Computed values

Compound  Space group  System  Theory  Remark  Result
BeSi₃B₂₁As₃  P1  -  HSE06  -  calculated VBM–CBM gap 2.27 eV
NbMoO₄  P2₁2₁2₁  -  r²SCAN+U  -  crystal density 5.58 g/cm3; decomposition energy ΔEd (compound minus competing phases) 72 meV per atom
Mg₈TiSn₇N₁₆  P1  -  HSE06  -  calculated Eg^dir 2.38 eV
MgHfZrN₃  C2/m  -  r2SCAN  -  mean atomic volume 11.4 A^3/atom
MnSiO₃ clinopyroxene  -  -  r²SCAN+U  -  calculated Eg^dir 3.30 eV
TiNi4H  P4/mmm  -  r2SCAN  -  bulk modulus B 213 GPa
Pm₇Mn₉O₂₈  Cm  -  r²SCAN+U  -  bulk modulus B 193 GPa
InAlP2  I-42d  -  r²SCAN+rVV10  -  bulk modulus B 81 GPa
TbScSe₂  C2/m  -  r2SCAN  -  bulk modulus B 84 GPa
Li3Ag2F4  P-3m1  -  r2SCAN  -  crystal density 5.63 g/cm3; decomposition energy ΔEd (compound minus competing phases) 10 meV per atom; cohesive energy (E_coh) 3.94 eV per atom; N(EF) 0.03 per eV per atom
cubic CdSe  F4̄3m  wavelength: 630, thickness: 500, diameter: 5, bias: 0, gap: HSE06, bands: semilocal, shift: 0.39  AMSET (on r²SCAN's bands)  with an input set by hand  μe in the photodiode 553.7 cm2/V·s; μp in the photodiode 30.0 cm2/V·s
V₂Au₃N  P3̄m1  -  PBEsol  -  net spin moment 0.00 Bohr magnetons per atom